Simulation summary

Q: What does rev-vdW-DF2 give for CH2CHCCH2O* → CHCHCCH2O* + H* on Ru(10-11)?
A: The C-H distance in the transition state (breaking bond) is 1.61 Å, the magnitude of the transition state's imaginary frequency (rigid slab) is 832 cm-1, the net Bader charge on the adsorbate in the transition state is -1.07 e and the zero-point correction to the forward barrier is -0.12 eV.

Q: What does HSE06 (relaxed in HSE06) give for a single N2 molecule in an interstitial position in amorphous 2:1 In-Zn oxide (at a site beside a void where it rests at charge 0 as an N2 molecule, with N bonded to Zn at 2.35 Å, and N bonded to Zn at 2.23 Å, Fermi level at the conduction band minimum, against N2 gas) (remark: a learned potential made the glass; not checked against measurements; without dispersion; one site in one model)?
A: The formation energy (charge 0) is 1.56 eV.